Calculated properties

When an isolated neutral P–Os atom pair (lowest electronic state found, relative to the separate atoms) is calculated with scalar-relativistic Hartree-Fock (remark: not checked against measurements; lacks spin-orbit coupling, which matters here), the V(r = 1.5 Å) is 11.56 eV, the V(r = 1.6 Å) is 6.544 eV, the V(r = 1.8 Å) is 1.686 eV and the V(r = 2 Å) is -0.143 eV.
When an isolated neutral K–Rb atom pair (lowest electronic state found, relative to the separate atoms) is calculated with scalar-relativistic ωB97M-V (remark: not checked against measurements), the V(r = 1.2 Å) is 72.13 eV, the V(r = 1.3 Å) is 51.74 eV, the V(r = 1.4 Å) is 37.39 eV, the V(r = 1.5 Å) is 27.18 eV, the V(r = 1.6 Å) is 19.79 eV and the V(r = 1.8 Å) is 10.43 eV.
When an isolated pair of neutral Cl and Cr atoms (lowest electronic state found, relative to the separate atoms) is calculated with scalar-relativistic CCSD(T) (remark: not checked against measurements), the V(r = 1.8 Å) is -1.958 eV.
When an isolated neutral Be–Cd atom pair (lowest electronic state found, relative to the separate atoms) is calculated with scalar-relativistic CCSD(T) (remark: not checked against measurements), the V(r = 1 Å) is 39.37 eV, the V(r = 1.1 Å) is 26.56 eV, the V(r = 1.2 Å) is 18.46 eV, the V(r = 1.3 Å) is 13.13 eV, the V(r = 1.4 Å) is 9.501 eV and the V(r = 1.5 Å) is 6.980 eV.
We ran scalar-relativistic r2SCAN on an isolated neutral O–Cu atom pair (lowest electronic state found, relative to the separate atoms) (remark: not checked against measurements) and found that its V(r = 0.125 Å) is 11084.0 eV, its V(r = 0.15 Å) is 7987.8 eV, its V(r = 0.2 Å) is 4520.3 eV, its V(r = 0.25 Å) is 2809.7 eV, its V(r = 0.3 Å) is 1880.8 eV and its V(r = 0.35 Å) is 1309.9 eV.
We ran scalar-relativistic Hartree-Fock on an isolated pair of neutral Be and C atoms (lowest electronic state found, relative to the separate atoms) (remark: not checked against measurements) and found that its V(r = 0.05 Å) is 5148.6 eV, its V(r = 0.07 Å) is 3322.7 eV, its V(r = 0.1 Å) is 2029.4 eV, its V(r = 0.125 Å) is 1461.3 eV, its V(r = 0.15 Å) is 1098.4 eV and its V(r = 0.2 Å) is 667.2 eV.
When an isolated neutral Cr–Zn atom pair (lowest electronic state found, relative to the separate atoms) is calculated with scalar-relativistic LDA (remark: not checked against measurements), the V(r = 0.6 Å) is 620.9 eV, the V(r = 0.7 Å) is 355.3 eV, the V(r = 0.8 Å) is 216.1 eV, the V(r = 0.9 Å) is 135.2 eV, the V(r = 1 Å) is 85.63 eV and the V(r = 1.1 Å) is 54.80 eV.
We ran scalar-relativistic Hartree-Fock on an isolated neutral Li–Zn atom pair (lowest electronic state found, relative to the separate atoms) (remark: not checked against measurements) and found that its V(r = 0.3 Å) is 747.9 eV, its V(r = 0.35 Å) is 510.8 eV, its V(r = 0.4 Å) is 365.1 eV, its V(r = 0.45 Å) is 270.3 eV, its V(r = 0.5 Å) is 205.0 eV and its V(r = 0.6 Å) is 121.7 eV.
When an isolated pair of neutral P and Ni atoms (lowest electronic state found, relative to the separate atoms) is calculated with scalar-relativistic r2SCAN (remark: not checked against measurements), the V(r = 1.1 Å) is 30.96 eV, the V(r = 1.2 Å) is 18.44 eV, the V(r = 1.3 Å) is 10.49 eV, the V(r = 1.4 Å) is 5.325 eV, the V(r = 1.5 Å) is 1.862 eV and the V(r = 1.6 Å) is -0.290 eV.
We ran scalar-relativistic PBE0 on an isolated neutral Be–Te atom pair (lowest electronic state found, relative to the separate atoms) (remark: not checked against measurements) and found that its V(r = 0.4 Å) is 850.4 eV, its V(r = 0.45 Å) is 633.5 eV, its V(r = 0.5 Å) is 480.8 eV, its V(r = 0.6 Å) is 282.3 eV, its V(r = 0.7 Å) is 169.3 eV and its V(r = 0.8 Å) is 105.0 eV.
When an isolated neutral Ne–Co atom pair (lowest electronic state found, relative to the separate atoms) is calculated with scalar-relativistic MP2 (remark: not checked against measurements), the V(r = 0.15 Å) is 9277.4 eV, the V(r = 0.2 Å) is 5264.6 eV, the V(r = 0.25 Å) is 3295.0 eV, the V(r = 0.3 Å) is 2223.3 eV, the V(r = 0.35 Å) is 1525.5 eV and the V(r = 0.4 Å) is 1044.0 eV.
We ran scalar-relativistic PBE0 on an isolated neutral As–Pb atom pair (lowest electronic state found, relative to the separate atoms) (remark: not checked against measurements) and found that its V(r = 0.8 Å) is 603.7 eV, its V(r = 0.9 Å) is 370.5 eV and its V(r = 1 Å) is 229.5 eV.
When an isolated pair of neutral Ca and Ni atoms (lowest electronic state found, relative to the separate atoms) is calculated with scalar-relativistic ωB97M-V (remark: not checked against measurements), the V(r = 0.2 Å) is 10461.9 eV, the V(r = 0.25 Å) is 6434.5 eV, the V(r = 0.3 Å) is 4126.0 eV, the V(r = 0.35 Å) is 2772.9 eV, the V(r = 0.4 Å) is 1952.2 eV and the V(r = 0.45 Å) is 1425.9 eV.
We ran scalar-relativistic CCSD(T) on an isolated pair of neutral Nb and Os atoms (lowest electronic state found, relative to the separate atoms) (remark: not checked against measurements; lacks spin-orbit coupling, which matters here; less sure, as one determinant describes the pair poorly) and found that its V(r = 1.8 Å) is -4.048 eV.
We ran scalar-relativistic ωB97M-V on an isolated pair of neutral As and Y atoms (lowest electronic state found, relative to the separate atoms) (remark: not checked against measurements) and found that its V(r = 0.3 Å) is 8222.6 eV, its V(r = 0.35 Å) is 5558.1 eV, its V(r = 0.4 Å) is 3850.1 eV, its V(r = 0.45 Å) is 2754.2 eV, its V(r = 0.5 Å) is 2040.8 eV and its V(r = 0.6 Å) is 1111.9 eV.
When an isolated neutral C–Cr atom pair (lowest electronic state found, relative to the separate atoms) is calculated with scalar-relativistic PBE0 (remark: not checked against measurements), the V(r = 0.8 Å) is 54.53 eV, the V(r = 0.9 Å) is 29.17 eV, the V(r = 1 Å) is 14.92 eV, the V(r = 1.1 Å) is 6.846 eV, the V(r = 1.2 Å) is 2.190 eV and the V(r = 1.3 Å) is -0.434 eV.